Compound & Functional & Remark & Result \\
\hline
H in Zr-doped W (8 ppm Zr, 280 °C) & PBE & - & activation energy for migration 0.159 eV; binding energy of the trap 0.268 eV \\
H in Mo–10 ppm Sc at 250 °C and +0.8 GPa & VASP (PBEsol) & positive pressure is hydrostatic tension & activation energy for migration 0.112 eV; binding energy of the trap 0.277 eV \\
H in Sc-doped Cu (100 ppm Sc, 240 °C) & VASP (PBEsol) & - & activation energy for migration 0.410 eV; binding energy of the trap 0.0670 eV; log10 of the apparent solubility (Sieverts' constant) in mol/m³/Pa^0.5 -3.14; log10 permeability (mol/m/s/Pa^0.5) -13.45 \\
H in Pd with 1000 ppm vacancies at 25 °C & VASP (PBEsol) & - & activation energy for migration 0.318 eV; binding energy of the trap 0.182 eV; log10 of the apparent solubility (Sieverts' constant) in mol/m³/Pa^0.5 5.92; log10 permeability (mol/m/s/Pa^0.5) -6.898 \\